Within DFT-LDA, Ce-substituted Hf$_{0.25}$Zr$_{0.75}$O$_{2}$ with the tetragonal P42/nmc structure and an Ce cation fraction of 3.12% (zero external stress, random alloy modelled by one Zr$_{24}$Hf$_{7}$CeO$_{64}$ SQS) (remark: the same calculation in r2SCAN+rVV10 missed its lab check) is found to have an energy relative to the polar orthorhombic Pca2_1 phase of 15.2 meV per formula unit.
Al-Nb co-doped m-HfO$_{2}$ (P21/c), 3.12 cat% Al and 3.12 cat% Nb (zero external stress, random alloy modelled by one Hf$_{30}$AlNbO$_{64}$ SQS) was studied in r2SCAN+rVV10 (remark: not checked against measurements), where its energy relative to the polar orthorhombic Pca2_1 phase equals -47.7 meV per formula unit.
Within DFT-LDA, tetragonal (P42/nmc) Hf$_{0.5}$Zr$_{0.5}$O$_{2}$:Zn with Zn at a cation-site fraction of 6.25% and compensating V_O at an O-site fraction of 3.12% (zero external stress, random alloy modelled by one Hf$_{15}$Zr$_{15}$Zn$_{2}$O$_{62}$ SQS) (remark: the same calculation in r2SCAN+rVV10 missed its lab check) is found to have an energy relative to the polar orthorhombic Pca2_1 phase of -8.0 meV per formula unit.
antipolar orthorhombic (Pbca) ZrO2 with La on 12.5% of the cation sites and compensating vacancies on 3.12% of the O sites, with the dopants filling adjacent cation planes in turn, normal to the polar phase's a axis (stress-free, Zr28La4O62 cell) was studied in GGA-PBEsol (remark: not checked against measurements; a more distorted form of the stress-free polar phase is lower), where its energy relative to the polar orthorhombic Pca2_1 phase equals -13.6 meV per formula unit.
tetragonal (P42/nmc) ZrO2 with Lu on 6.25% of the cation sites and Nb on 6.25% of the cation sites (stress-free, one quasi-random Zr28Lu2Nb2O64 cell) was studied in DFT-LDA (remark: the same calculation in r2SCAN+rVV10 missed its lab check), where its energy relative to the polar orthorhombic Pca2_1 phase equals 5.1 meV per formula unit.
Within HSE06 on r2SCAN+rVV10 geometries, tetragonal (P42/nmc) HfO$_{2}$:Mg with Mg at a cation-site fraction of 6.25% and compensating V_O at an O-site fraction of 3.12% (zero external stress, random alloy modelled by one Hf$_{30}$Mg$_{2}$O$_{62}$ SQS) (remark: the same calculation in r2SCAN+rVV10 missed its lab check; the tetragonal cell is distorted, and is tetragonal only on average) is found to have an energy relative to the polar orthorhombic Pca2_1 phase of 13.2 meV per formula unit.
Within GGA-PBEsol, tetragonal (P42/nmc) ZrO$_{2}$:Co with Co at a cation-site fraction of 6.25% and compensating V_O at an O-site fraction of 3.12% (zero external stress, random alloy modelled by one Zr$_{30}$Co$_{2}$O$_{62}$ SQS) (remark: the same calculation in r2SCAN+rVV10 missed its lab check) is found to have an energy relative to the polar orthorhombic Pca2_1 phase of -14.7 meV per formula unit.
Within r2SCAN+rVV10, antipolar orthorhombic (Pbca) HfO2 with Zr on 25% of the cation sites (stress-free, one quasi-random Hf24Zr8O64 cell) (remark: not checked against measurements) is found to have an energy relative to the polar orthorhombic Pca2_1 phase of -18.3 meV per formula unit.